PET-MAD-S 1.6 (machine-learned potential) predicts that KAlSeS (C2) (remark: doubtful: the cell and its end members may not have kept one structure) has a ΔH_mix relative to KAlS2 (C2) and KAlSe2 (C2) of 5.751 meV atom⁻¹.